Computed values

ReMoU3Pa [No. 156] by r2SCAN+rVV10 -> E_f 0.02 eV/atom
Hf6WO6N6 [R-3] by r²SCAN -> net magnetization 0.00 μ_B/atom
CdCuTlSiS4 [No. 144] by r²SCAN -> theoretical VBM–CBM gap 1.93 eV
LiIn3AlSnSb3 [Cm] by r²SCAN -> net magnetization 0.00 μ_B/atom
RuScBa3O6 [No. 167] by r²SCAN -> theoretical VBM–CBM gap 0.41 eV
Rh2S [No. 225] by r²SCAN -> volume 14.3 Å^3/atom
VCr2BaO6 [No. 63] by r2SCAN+U -> compression modulus 107 GPa
TlAg2Na [No. 51] by r²SCAN -> density 7.94 g cm⁻³, signed distance to the hull of all other phases (positive above) 43 meV per atom, atomization energy per atom 2.26 eV/atom, total DOS at the Fermi energy 0.37 per eV per atom